{"compound": "Nb₂Ru", "space_group": "I4/mcm, No. 140", "system": "keeping the Nb₂Fe lattice", "method": "DFT (r2SCAN)", "nearest-neighbor distance averaged over all atoms [Å]": 2.604, "average distance from the Ru site to its 10 nearest neighbors [Å]": 2.607}
{"compound": "Mn6SiGe2", "space_group": "P-62m", "method": "DFT-PBEsol", "remark": "without LO-TO splitting", "highest optical phonon frequency at Γ [1/cm]": 487}
{"compound": "Ni₅V", "space_group": "F4̄3m, No. 216", "method": "DFT-PBEsol", "polycrystalline Poisson's ratio ν (Hill average)": 0.287, "aggregate compressional wave velocity V_P [km/s]": 6.657, "S-wave velocity of the polycrystalline material [km/s]": 3.641, "θ_D from elastic constants [K]": 543.9}
{"compound": "In₄SSe₃", "space_group": "R3m, No. 160", "method": "HSE06+D3(BJ)", "calculated energy band gap [eV]": 1.25}
{"compound": "ZrPd3B", "space_group": "Pm-3m", "method": "MACE-MPA-0 (machine-learned potential)", "compression modulus [GPa]": 174}
{"compound": "CdMgS₃Zn", "space_group": "R3m, No. 160", "method": "AM05", "ΔH_f [eV per atom]": -0.87}
{"compound": "Mo₄Nb₃Ta", "space_group": "P4/mmm, No. 123", "method": "MACE-MPA-0 (machine-learned potential)", "remark": "without LO-TO splitting", "highest optical phonon frequency at Γ [1/cm]": 249}
{"compound": "Mg2Zn2SnGeO8", "space_group": "C2/m", "method": "HSE12", "atomic volume [Å^3/atom]": 10.8}